Simulation summary

Crystal, Case, Functional, Remark, Harmonic frequency [cm-1]
α-cristobalite SiO2(101) with 4.9 single silanols per nm², "band of the bend of OH bonded to Si (the higher in wavenumber of 2 such; one mode per cell) at the reacting site before the step Ta-O-H* + HfCl4 → Ta-O-HfCl3* + HCl (earlier: TaCl5 binds at O-H and loses Cl as HCl, then H2O replaces the grafted group's Cl with OH, releasing HCl (four times)), 1.6 nm² cell", DFT-PBEsol, such values missed their lab check in r2SCAN+rVV10, 1142